DFT results

When a neutral V$_{\mathrm{Na}}$ center in Na$_{6}$MnCl$_{8}$ (No. 225) (30-atom cell, from the pure elements) is calculated with PBE (remark: doubtful: it includes the strain energy of another functional's geometry), the formation energy is 3.53 eV. When a neutral V$_{\mathrm{Al}}$ center (site 2 of 2) in aluminium sulfide (Al$_{2}$S$_{3}$) (No. 9) (30-atom cell, S-rich) is calculated with PET-OMat-S (machine-learned potential), the formation energy is 2.04 eV. When a neutral V$_{\mathrm{F}}$ center in rubidium hexafluoroarsenate (RbAsF$_{6}$) (No. 148) (24-atom cell, from the pure elements) is calculated with SevenNet-l3i5+D3(BJ) (machine-learned potential), the formation energy is 3.74 eV. When a neutral V$_{\mathrm{Ta}}$ center in HfTaSe$_{4}$ (No. 164) (24-atom cell, from the pure elements) is calculated with rev-vdW-DF2, the formation energy is 3.05 eV. When a neutral Al$_{\mathrm{As}}$ center (4-fold site) in AlB$_{3}$P$_{2}$As$_{2}$ (No. 160) (32-atom cell, from the pure elements) is calculated with PBEsol (remark: doubtful: it includes the strain energy of another functional's geometry), the formation energy is 1.74 eV. We ran LDA on a neutral V$_{\mathrm{P}}$ center (next to 3 Al and 1 Ga) in ordered Ga$_{0.2}$Al$_{0.8}$P (No. 44) (30-atom cell, from the pure elements) (remark: doubtful: it includes the strain energy of another functional's geometry) and found that its formation energy is 4.30 eV. When a neutral Si vacancy (6-fold site) in GeSi5N8 (R-3m) (28-atom cell, from the pure elements) is calculated with r2SCAN (remark: doubtful), the formation energy is 9.19 eV. When a neutral v$_{\mathrm{Se}}$ center (site 2 of 4) in VCrP$_{2}$Se$_{8}$ (No. 1) (36-atom cell, from the pure elements) is calculated with r2SCAN+rVV10, the formation energy is 1.82 eV. When a neutral Pt vacancy in PtNiCuAl3 (P4mm) (24-atom cell, from the pure elements) is calculated with revTPSS (remark: doubtful: it includes the strain energy of another functional's geometry), the formation energy is 1.67 eV. When a neutral Y-on-Au antisite in YAuSn (P63mc) (36-atom cell, from the pure elements) is calculated with PBEsol, the formation energy is 2.35 eV. We ran BLYP on a neutral Sn vacancy in SnGe6Si (P3m1) (32-atom cell, from the pure elements) (remark: doubtful: it includes the strain energy of another functional's geometry) and found that its formation energy is 0.38 eV. When a neutral Ta$_{\mathrm{W}}$ center in Ta$_{7}$W (No. 229) (32-atom cell, Ta-rich) is calculated with PBE, the formation energy is 0.01 eV.